Calculated properties

With SG4, we obtain for KRb3Br2Cl2F4 (Amm2) (remark: doubtful: it includes the strain energy of another functional's geometry) a formation energy of -1.80 eV per atom.
Calculations on BaSrPdSi (R3m) with mBEEF yield a density of states within about 0.2 eV of the Fermi level of 0.555 states/eV per atom.
With CHGNet 0.3.0 (machine-learned potential), we obtain for InP ((110) plane strained biaxially by +2%) a lowest optical phonon at the zone centre (negative if imaginary) of 176.1 cm⁻¹.
With DSH, we obtain for Cs2SnCd2Te4 (C2/m) (on the lattice of Rb2SnCd2Te4) a theoretical band gap of 1.70 eV.
With PBEsol, we obtain for NbNiCo4 (F-43m) a density of states within about 0.2 eV of the Fermi level of 1.735 states/eV per atom, a spin polarisation near the Fermi level of -66.60 %, a shear modulus (Hill average) of 96.41 GPa, a Young's modulus (Hill average) of 253.2 GPa, an elastic constant C11 of 349.3 GPa and an elastic constant C12 of 164.2 GPa.
With PBEsol, we obtain for NbGeAs (I4mm) a formation energy of -0.46 eV per atom.
Calculations on AlB2-type ScB2 (P6/mmm) (-0.8% biaxial strain in the (0001) plane) with TM yield a density of states within about 0.2 eV of the Fermi level of 0.303 states/eV per atom, a mean Fermi velocity of 6.202 10⁵ m/s, an energy relative to the unstrained cell of 2.401 meV/atom and a mean in-plane stress, positive in tension of -4.351 GPa.
With PET-OMat-S (machine-learned potential), we obtain for Ti2GaP (Cmcm) (remark: without LO-TO splitting) a highest zone-center phonon frequency of 424 cm⁻¹.
Calculations on SbAs3O2S4 (Cm) with HSE06+D3(BJ) (remark: doubtful: it includes the strain energy of another functional's geometry) yield an energy of mixing from As2OS2 and Sb2OS2 in the Cmc21 structure of 34.86 meV/atom.
With vdW-DF, we obtain for SrYAuS3 (Cmcm) a theoretical band gap of 1.79 eV.
With MS-B86bl, we obtain for GaSbO4 (F-43m) a formation energy of -1.21 eV per atom.
Calculations on Y3CuPbS7 (P6_3) with PBEsol yield a lowest optical phonon at the zone centre (negative if imaginary) of 51.58 cm⁻¹.